Simulation summary

ordered Sn0.5Si0.5O2 (Cmmm), aluminum-for-silicon substitution (Al_Si), under +1.5% of biaxial strain in the (001) plane ({001} on the underlying tetragonal axes), 1 in 4 by DFT (PBEsol) → a-axis lattice constant 6.370 angstrom, unit-cell edge length b 6.533 angstrom, unit cell dimension c 2.965 angstrom, mean dopant-site bond length (CN = 6) 1.939 angstrom, volumetric strain based on volume per atom 1.269 %
HfSTe, freestanding sheet by DFT (PBEsol) → a-axis lattice constant 3.733 angstrom, average distance from each atom to its closest neighbor 2.637 angstrom, vertical distance between the top and bottom atoms 3.207 angstrom, mean Te–neighbor distance (3 nearest neighbors) 2.877 angstrom